Calculated properties

crystal	space group	functional	mean atomic volume [Å³/atom]
NbInSn	P4/mbm	r²SCAN	24
CuGaS<sub>3</sub>Zn	I2<sub>1</sub>2<sub>1</sub>2<sub>1</sub>	r²SCAN	19
Ag<sub>2</sub>As<sub>4</sub>Fe<sub>3</sub>Hf	P2<sub>1</sub>/m	r²SCAN+rVV10	17
Co6Pd3C	Fmmm	r²SCAN	12